Calculated properties

r²SCAN+rVV10 predicts that monoclinic Ir2La6SeTe3 (No. 12) has an elastic constant (C46) of -1.2 GPa.